Simulation summary

| Formula | Space group | Case | Functional | Remark | Result |
|---|---|---|---|---|---|
| bond scission in RhH(PF3)4* to give RhH(PF3)3* and PF3* on Rh(111) with a pre-existing CO adlayer of density 5.7 nm⁻² | - | surface cell area 1.57 nm² | harmonic transition-state theory on rev-vdW-DF2 | this method missed its lab check on clean surfaces' barriers; any barrier to entering the layer is left out; may be too fast, as any rise to the separated fragments isn't counted | log10 of the reactive sticking coefficient at 300 °C, neglecting site blocking by the layer 0.0 |
| aqueous cleavage of the Ti-N bond of Ti(OOH)(OH)2-NHTi(OH)3 (a cluster model of titanium nitride in peroxide) by HCl | - | microsolvated by 3 additional H2O, c(preassociated etchant) = 1 mol/L, entering ligand first adds to the metal center | r²SCAN-D4/SMD//B3LYP-D4 | this method missed its lab check; no saddle was found, so a constrained structure stands in for it; includes the metal's uptake of water; the metal may hold too few waters; forms with a further bridge, which can be much lower, were left out | ΔG‡(TS2) with respect to the separated reactants for Ti–N bond scission at 25 °C 16.3 kJ mol⁻¹ |
| Ge at the coincidence interface of Ru(0001) with Ti-terminated TiN(111) | - | substituting on the most compressed Ru site, one solute atom per 1.01 nm², matched at 16:13 surface cells, rotated by 13.9°, TiN strained by 0.3% and 0.3% | DFT (r2SCAN) | not checked against measurements; an idealized interface, with no sites tried inside the TiN | segregation energy ΔE_seg from a bulk Ru substitutional site (negative if bound) -0.15 eV |
| aqueous acid (H3O⁺) hydrolysis of the Si-H bond in SiH2(GeH3)-H as a cluster model of SiGe | - | adduct-free direct pathway, 1 M etchant, 3 added explicit waters | ωB97M-V/C-PCM//B3LYP-D4 | this method missed its lab check; the change with temperature is unreliable; probably too high, as the hydronium must stay beside the bond | log10 of the Eyring rate constant per bond (s⁻¹) at 80 °C and 1 M etchant -8.0; log10 of the Eyring rate constant per bond (s⁻¹) at 160 °C and 1 M etchant -5.8 |
| otherwise H-terminated Si(001)-(2×1) | - | reaction AsHC(CH3)3* → AsH2* + CH2C(CH3)2(g) (β-hydride elimination; the group's β H atom goes to the As atom that bore the alkyl) at the two atoms of one dimer (Si-AsHC(CH3)3 and Si-H), 2.36 nm² surface cell | r²SCAN+rVV10 | not checked against measurements | reaction energy with products at infinite separation 1.14 eV; energy change of reaction up to the adsorbed products 0.93 eV; E_des (product) 0.21 eV |
| O vacancy with 2 of its neighboring O swapped for 2 N, near the a-SiO2/a-InGaZnO4 interface | - | within non-crystalline InGaZnO4, 2.2 Å from interface no. 1 | hybrid DFT (HSE06) | one site in one model | total spin magnetic moment (q = +1) 1 Bohr magnetons; highest Hirshfeld atomic spin density, on N, q = +1 0.80 Bohr magnetons |
| As2Se3 glass | - | one H2O molecule, in the limiting constriction of one cell, whose centre lies 2.07 Å from the nearest atom of the undistorted network, shortest contact 2.15 Å for H···Se | r²SCAN+rVV10 | a learned potential made the glass; one of the path's saddles is unconfirmed, so the barrier may be too low; a lower path may be missing | diffusion jump length λ 3.7 Å; maximum host-atom displacement between the endpoints of the migration step 1.1 Å; activation energy for that single hop out of the shallower well (coarser computational settings) 0.36 eV; E_TS − E(deeper site) for that single hop at coarser settings 0.39 eV |
| cubic Al4Sb3As | #215 | H_{Sb} defect, atomically ordered alloy, each species in equilibrium with its pure elemental phase | rev-vdW-DF2 with HSE06 band edges | not checked against measurements | energy of defect formation with the Fermi level at the gap centre 2.18 eV; most stable charge state with the Fermi level at midgap 0.00 e |
| polar Pca2₁ phase of ZrO2 with 6.25 cat.% Nd and compensating vacancies on 1.56% of O sites | - | (001) film, ε_xx = ε_yy = 0%, single SQS cell (Zr30Nd2O63) | r²SCAN+rVV10 | - | mean Z* of Nd 4.18 e; mean Z* of Zr 5.35 e; mean Z* of O -2.68 e |
| aqueous complexation reaction [RhCl2(H2O)4]⁺ + Cl⁻ = [RhCl3(H2O)3]⁰ + H2O | - | - | LC-ωPBE-D3(BJ)/SMD//B3LYP-D4 with no outer waters | the same calculation in ωB97M-V/SMD missed its lab check; the method's mean absolute error on like measurements is 10.4 log units | log10 of the association constant at 25 °C 10.5 |
| bare Cu(111) | - | Si atom (in BrH2Si; bonded to 2 H and Br, and to 3 Cu of the surface) of reacted SiH2Br2 (split into BrH2Si (on Cu) and Br (on Cu)), coverage 1.14 per nm² | r²SCAN on r²SCAN+rVV10 geometries | other products may be lower | Bader atomic charge q(Si) in the electronic ground state 1.71 e; Bader atomic charge q(Si) in the core-hole final state, hole charge counted 0.73 e; adsorbate Bader electron gain in the core-hole state (overstates charge transfer) 1.05 |
| reaction Al(CH3CH(CH2)CH3)3* → Al(CH3CH(CH2)CH3)2* + CH3CH(CH2)CH3* on Al-terminated RuAl(100) precovered with 1.9 CH3CH(CH2)CH3 per nm² | - | surface cell area 1.61 nm² | harmonic transition-state theory on optB88-vdW//rev-vdW-DF2 | the same calculation in rev-vdW-DF2 missed its lab check on clean surfaces' barriers; any barrier to entering the layer is left out; may be too fast, as any rise to the separated fragments isn't counted | log10 of the reactive sticking coefficient at 300 °C, neglecting site blocking by the layer 0.0 |